compound & case & functional & remark & initial-state In 1s core-level binding energy shift relative to the In average in the defect-free film [eV] & In 1s binding energy shift in the initial-state approximation, relative to the same atom without the defect [eV] \\
\hline
amorphous InGaZnO$_{4}$ with a low mass density of 5.24 g cm⁻³ & In atom (with a share of the trapped electrons; neighbours O at 2.07, 2.12 and 2.23 Å; nearest metal Ga at 2.67 Å; 1.41 Å from the defect) at an O vacancy (charge 0; the missing O was bonded to 1 In, 1 Ga and 1 Zn; nearest metals In at 1.4 Å, Ga at 1.4 Å, Zn at 2.6 Å, Zn at 3.4 Å and Zn at 3.5 Å) & DFT-r2SCAN & not checked against measurements; a learned potential made the glass; with the core hole its sign may differ & 0.54 & 0.58 \\